{"compound": "Sc5N4H", "space_group": "I4/m, tetragonal", "method": "r2SCAN", "shear modulus [GPa]": 124, "E [GPa]": 300}
{"compound": "Ni6Dy3CaP6O2", "space_group": "P4mm, tetragonal", "method": "r2SCAN", "cell volume per atom [Å3/atom]": 14}
{"compound": "Al6Sb4Te3", "space_group": "Cc, monoclinic", "method": "HSE06", "theoretical E_g^dir [eV]": 1.94}
{"compound": "MoNbSi4P8", "space_group": "Pm, monoclinic", "method": "r2SCAN+D4", "compression modulus [GPa]": 53}
{"compound": "TcW(1 1 1) slab", "space_group": "P4_2/mmc, tetragonal", "method": "r2SCAN", "surface energy per unit area [J m⁻²]": 3.2}
{"compound": "PaNa3O4", "space_group": "P2/c, monoclinic", "method": "r2SCAN+rVV10", "theoretical band gap [eV]": 3.6}
{"compound": "ZrPt2O6", "space_group": "P4_2/mnm, tetragonal", "method": "r2SCAN", "compression modulus [GPa]": 240}
{"compound": "TaHfO3N", "space_group": "P2_1, monoclinic", "method": "HSE06", "static dielectric constant": 20}